{"compound": "Bi in place of Si at the interface of NiSi(100) on Si(111)", "system": "1.3×10¹⁴ per cm²", "method": "DFT-HSE06", "remark": "an idealized interface; the same calculation in r2SCAN failed its lab check", "barrier height for electrons (Φ_B,n) [eV]": 0.44, "Φ_Bp [eV]": 0.71}